HSE06 run on monoclinic HfO2, osmium incorporated on the hafnium sublattice (OsHf), charge +3, spin 1/2, about C1 symmetry, nucleus: O with 1 Os at 1.94 Å and 3 Hf at 2.27 to 2.43 Å, 1.94 Å from the atom with the most spin finished: net p spin on the atom (in its PAW sphere) = 0.058 electrons
HSE06 run on alpha-Al2O3, zinc incorporated on the aluminum sublattice next to zinc incorporated on the aluminum sublattice (ZnAl–ZnAl), charge 0, spin 1, about Ci symmetry, nucleus: O with 3 Al at 1.83 to 1.97 Å and 1 Zn at 2.10 Å, 2.61 Å from the atom with the most spin, mean of 2 alike (remark: HSE06, which gave the structure, may spread the hole too far) finished: net p spin on the atom (in its PAW sphere) = 0.029 electrons